When ordered Mg0.25Hg0.25Zn0.5Se [I-42m] is calculated with r²SCAN+rVV10, the heat capacity per unit mass at 300 K is 0.282 kJ/(kg K).